Computed values

SOGGA gives iron-site ruthenium (RuFe) (site 1 of 6) in tetragonal intermetallic Fe₆Pt₂PdNi [P4mm] (with 16.7% ruthenium) a density of states N(E) averaged over approximately EF ± 0.4 eV of 0.967 states/eV per atom, a spin polarization ratio near the Fermi energy of -30.86 %, a net spin magnetic moment per cell of 13.85 Bohr magnetons and a maximum site-projected spin moment of 2.816 Bohr magnetons. BEEF-vdW gives neutral interstitial argon (Arᵢ) in trigonal calcium manganese bromide Ca₂MnBr₆ [P3̄1m] (27-atom supercell) a net spin magnetic moment per cell of 15 Bohr magnetons and a maximum site-projected spin moment of 4.442 Bohr magnetons. PBEsol gives HfZrIr2Ni2 [Pm] a mean atomic volume of 15.5 Å³/atom. PBEsol predicts that the orthorhombic Ga₃AlBAs₅(100) surface [Imm2] (film thickness 7.7 Å) has an ionization potential of 4.76 eV.